- thortveitite-type Mn2P2O7 [C2/m]: PBEsol+U maximum atom-resolved spin moment 4.521 Bohr magnetons
- Al3O6Sc [R3], O-site N (site 2 of 2), 8.33% N: r2SCAN (remark: doubtful) maximum atom-resolved spin moment 0.548 Bohr magnetons
- Ge4NbO16Ti2Zr [I222]: HSE06 maximum atom-resolved spin moment 0.219 Bohr magnetons
- AlBiFe2O6 [R3]: PBEsol maximum atom-resolved spin moment 3.642 Bohr magnetons
- B20 FeSi, (001) surface plane, 4.4 Å film: optB88-vdW maximum atom-resolved spin moment 2.083 Bohr magnetons
- HfSe6SnZr [P3m1], Se-site As (site 1 of 6), 1 in 24: r2SCAN maximum atom-resolved spin moment 0.211 Bohr magnetons
- hexagonal Gd2O3, (0001) surface plane, 17.3 Å film: PBEsol maximum atom-resolved spin moment 6.878 Bohr magnetons
- BaSrTi2O6 [P4mm], neutral Ba vacancy, 40-atom cell: LAK maximum atom-resolved spin moment 0.122 Bohr magnetons
- As3BrCl2Mn2P2 [Cm]: HSE06 maximum atom-resolved spin moment 4.348 Bohr magnetons
- GdCl3 [P63/m], (0001) surface, 4.0 Å film: PBEsol maximum atom-resolved spin moment 6.781 Bohr magnetons
- 4H-SiC [P63mc], neutral C vacancy (site 1 of 2), 72-atom cell: PBE maximum atom-resolved spin moment 0.098 Bohr magnetons
- AlInSb2 [R3m], neutral vacant Sb site (next to 1 Al and 3 In), 28-atom cell: HSEsol maximum atom-resolved spin moment 0.070 Bohr magnetons
- AgBaBi [P63/mmc], neutral interstitial H, 24-atom cell: HSEsol maximum atom-resolved spin moment 0.085 Bohr magnetons
- CrNbO4 [I-4m2], (100) surface, 3.9 Å film: AM05 maximum atom-resolved spin moment 2.685 Bohr magnetons
- EuN2Sn [P3m1], (11-20) surface plane, 3.8 Å film: PBE maximum atom-resolved spin moment 6.354 Bohr magnetons
- wurtzite ZnO [P63mc], N substituting for O, 12.5% N: PBEsol+U maximum atom-resolved spin moment 0.376 Bohr magnetons
- FeO4Sr2, slab cut parallel to the (001) plane, about 12 Å thick (on the ordered crystal's own axes), with Pb for the outermost Sr: PBEsol maximum atom-resolved spin moment 2.680 Bohr magnetons
- GaGdO3 [C2/m], (001) surface plane, 11.6 Å film: PBEsol maximum atom-resolved spin moment 6.746 Bohr magnetons
- MnN2Si [Pna21]: r2SCAN maximum atom-resolved spin moment 3.865 Bohr magnetons
- open-framework Si (Si24), neutral Si vacancy (site 1 of 3), 60-atom cell: HSE03 maximum atom-resolved spin moment 0.196 Bohr magnetons
- CoF4Li [P21/c], (010) surface plane, 7.2 Å film: PBE+U (remark: not the ground state) maximum atom-resolved spin moment 3.262 Bohr magnetons
- CdCl2-type Cl2Co, free-standing 2D crystal, 3 layers: LDA maximum atom-resolved spin moment 2.406 Bohr magnetons
- Hf2O8TiV [P-1]: HSE06+D3(BJ)-ATM maximum atom-resolved spin moment 0.802 Bohr magnetons
- O3Pr2 [P-3m1], (0001) surface plane, 5.9 Å film: PBE maximum atom-resolved spin moment 2.078 Bohr magnetons
- LiMgO4V [Cmcm], neutral vacant vanadium site, 28-atom cell: PBEsol maximum atom-resolved spin moment 1.073 Bohr magnetons
- Br6MnNb [P-31m]: rev-vdW-DF2 maximum atom-resolved spin moment 4.108 Bohr magnetons
- La5LuO9 [Cm], O-site N (site 2 of 9), 11.1% N: PBEsol (remark: doubtful) maximum atom-resolved spin moment 0.489 Bohr magnetons
- Br2CrGaS2 [Pmm2]: LDA+U maximum atom-resolved spin moment 2.931 Bohr magnetons
- CuCrSe2 [R3m], (11-20) surface, 7.3 Å film: PBE maximum atom-resolved spin moment 3.466 Bohr magnetons
- Ga3Al2As5 [P1], neutral Al vacancy (site 1 of 2), 30-atom cell: PBEsol maximum atom-resolved spin moment 0.106 Bohr magnetons
- AlAs2Ga5P4 [P3m1], neutral vacant Ga site (site 2 of 5), 36-atom cell: r2SCAN maximum atom-resolved spin moment 0.204 Bohr magnetons
- EuSe4V [I41/amd]: LAK maximum atom-resolved spin moment 6.206 Bohr magnetons